{"compound": "Ga2Al2P3As", "space_group": "P3m1", "system": "neutral P-on-Al antisite (next to 4 P), 32-atom cell, from the pure elements", "method": "OFR2", "remark": "doubtful: it includes the strain energy of another functional's geometry", "ΔE_f [eV]": 2.96}
{"compound": "InGa4BAs6", "space_group": "P-4m2", "system": "neutral As vacancy (next to 2 B and 2 Ga), 24-atom cell, from the pure elements", "method": "DFT-r2SCAN", "ΔE_f [eV]": 3.33}
{"compound": "Mg-Cu compound MgCu5", "space_group": "F-43m", "system": "neutral magnesium-on-copper antisite (6-fold site), supercell of 48 atoms, under copper-rich conditions", "method": "DFT-HSE06", "remark": "doubtful: it includes the strain energy of another functional's geometry", "ΔE_f [eV]": 0.50}
{"compound": "NbW", "space_group": "P4/nmm", "system": "neutral Nb-on-W antisite, 32-atom cell, W-rich", "method": "DFT-PBEsol", "ΔE_f [eV]": 0.18}
{"compound": "Al5N4As", "space_group": "Cm", "system": "neutral aluminum vacancy (next to 4 N), 30-atom supercell, elemental reference states", "method": "SevenNet-0 (machine-learned potential)", "ΔE_f [eV]": 4.38}
{"compound": "La-Fe-Al compound LaFeAl11", "space_group": "P-1", "system": "neutral aluminum vacancy (next to 8 Al and 2 Fe), 26-atom supercell, elemental reference states", "method": "DFT-HSE06", "remark": "doubtful: it includes the strain energy of another functional's geometry", "ΔE_f [eV]": 0.58}
{"compound": "hafnium titanium indium carbide Hf2Ti4In2C", "space_group": "I4/mmm", "system": "neutral hafnium self-interstitial, 36-atom supercell, elemental reference states", "method": "DFT-PBEsol", "ΔE_f [eV]": 4.19}
{"compound": "Co-Pt-Ni compound Co2Pt3Ni", "space_group": "P-3", "system": "neutral nickel vacancy, 36-atom supercell, elemental reference states", "method": "DFT-PBEsol", "ΔE_f [eV]": 1.54}
{"compound": "Ta5BGe3", "space_group": "P63/mcm", "system": "neutral interstitial carbon atom, 36-atom supercell, elemental reference states", "method": "r2SCAN+rVV10+SOC", "remark": "doubtful: it includes the strain energy of another functional's geometry", "ΔE_f [eV]": 2.59}
{"compound": "nickel copper antimonide Ni2CuSb", "space_group": "Fm-3m", "system": "neutral nickel vacancy, 32-atom supercell, elemental reference states", "method": "DFT-r2SCAN", "ΔE_f [eV]": -0.10}
{"compound": "Ba-Mg-Ga compound BaMg3Ga2", "space_group": "P-1", "system": "neutral magnesium vacancy (next to 4 Ga and 5 Mg), 36-atom supercell, elemental reference states", "method": "DFT-HSE06", "remark": "doubtful: it includes the strain energy of another functional's geometry", "ΔE_f [eV]": 1.48}
{"compound": "ScZnGaAl", "space_group": "Pmmm", "system": "neutral Al-on-Ga antisite, 32-atom cell, from the pure elements", "method": "r2SCAN+SOC", "remark": "doubtful: it includes the strain energy of another functional's geometry", "ΔE_f [eV]": 0.13}
{"compound": "cadmium tin oxide Cd2SnO4", "space_group": "C2/m", "system": "neutral cadmium-on-tin antisite, 28-atom supercell, elemental reference states", "method": "DFT-r2SCAN", "remark": "doubtful: it includes the strain energy of another functional's geometry", "ΔE_f [eV]": 5.05}
{"compound": "hafnium titanium niobium nitride Hf2TiNbN4", "space_group": "I-4m2", "system": "neutral hafnium vacancy (site 2 of 2), 32-atom supercell, elemental reference states", "method": "DFT-PBEsol", "remark": "doubtful", "ΔE_f [eV]": 2.80}
{"compound": "cadmium zinc oxide CdZn6O7", "space_group": "Imm2", "system": "neutral oxygen vacancy (site 4 of 4), 28-atom supercell, elemental reference states", "method": "r2SCAN+D3(BJ)", "ΔE_f [eV]": 3.02}
{"compound": "Y5S7", "space_group": "C2/m", "system": "neutral Y vacancy (site 3 of 3), 36-atom cell, S-rich", "method": "DFT-r2SCAN", "ΔE_f [eV]": -2.12}